CuF2O2Pb2 (I4/mmm, #139), fixed Ba2CuO2F2 cell / PBEsol / lowest Γ-point phonon frequency excluding acoustic modes (imaginary reported as negative): -92.92 1/cm